Crystal & Case & Functional & Remark & Energy change on moving the solute from the fifth atomic layer to the top atomic layer (negative if favourable) [eV] & Fifth-to-third atomic layer segregation energy ΔE$_{seg}$ (negative when energetically favored) [eV] & Segregation energy to the fourth atomic layer, referenced to the fifth layer (negative if favorable) [eV] \\
\hline
(110) diamond surface with H coverage & neutral S atom on C's site, surface supercell of 1.07 nm² & r²SCAN+rVV10 & this method missed its lab check; a carrier lies partly on the slab's underside; its electronic state is in doubt; the reference's carrier lies at the surface, so it depends on that one's depth & -6.02 & -0.47 & -0.08 \\